First-principles data

compound	symmetry	system	functional	net moment [μB/atom]
VNb3Se4Te4	No. 156	(10-10) in-plane biaxial strain of +2%	PBE	0.07
VNbTi2O8	No. 47	(100) in-plane biaxial strain of +1%	PBEsol	0.13